First-principles data

CdF2, sheet, two layers, parallel, F over a deeper F
functional: PBE+D3(BJ)
electron affinity χ: 5.29 eV

Ce2I2Te, freestanding sheet
functional: MACE-MPA-0 (machine-learned potential)
remark: doubtful: it includes the strain energy of another functional's geometry
heat of formation: -1.43 eV atom⁻¹

Al2AsIn2P2Sb (Pmm2), superlattice with a 2 + 2 repeat
functional: DFT-LDA
V/N: 24.9 Å3/atom

Fe2Ru (Fmmm)
functional: DFT (PBEsol)
D(E) averaged from about 0.4 eV below to about 0.4 eV above E_F: 1.080 states/eV per atom
spin polarisation near the Fermi level: 8.21 %
maximum atom-resolved spin moment: 2.628 μB